Computed values

bare tungsten(110), tetrakis(dimethylamido)hafnium adsorbed on a full inhibitor layer of 1-octanethiol (bound by OctSH → C8H17S* + ½ H2; 6.1 per nm²), supercell area 1.48 nm², p_gas = 10 Pa by transition-state theory on optB88-vdW//r²SCAN+rVV10 (remark: not checked against measurements; with estimated vibrations) => log10 of the equilibrium fractional coverage by the intact molecule, ignoring reactions (250 °C) -9.4